Computed values

gaseous GaCpMe2⁻, doublet, rearranged, anion of: (cyclopentadienyl)dimethylgallium
functional: ωB97X-D3(BJ)
closest Ga-C distance: 2.012 Å

gaseous GaMe3(C2H4)⁻, doublet, anion of: (ethylene)trimethylgallium
functional: ωB97X-D3(BJ)
shortest distance from the central gallium atom to a ligand carbon atom: 2.030 Å
longest Ga(center)–C(ligand) distance: 2.946 Å
C-Ga-C bond angle: 111 degrees
smallest C-Ga-C2H4 angle: 100 degrees
largest C-Ga-C2H4 angle: 123 degrees